Calculated properties

1. amorphous HfO2 with 6.7 OH per nm², reaction O-AlMeCl* + H2O → O-AlCl(OH)* + CH4 (co-reactant's ligand exchange; following O-H* + AlMe2Cl → O-AlMeCl* + CH4; the grafted Al is bonded to one O and one OH of the surface), 1.19 nm² cell: HSE06-D3(BJ)//r2SCAN+rVV10 (remark: r2SCAN+rVV10 missed its lab check on barriers; one patch of a glass that a learned potential made; the barrier may be largely the molecule's release from another site) barrier height ΔE‡ referenced to the adsorbed reactant state 1.07 eV, transition-state energy relative to the separated reactants 0.32 eV, reverse energy barrier from the product state before desorption 2.32 eV